Simulation summary

When ScVAlC (P-6m2) is calculated with GGA-PBEsol, the volume per atom is 14 Å3/atom.
When PbSnBr4 (P4/nmm) is calculated with rVV10, the volume per atom is 31 Å3/atom.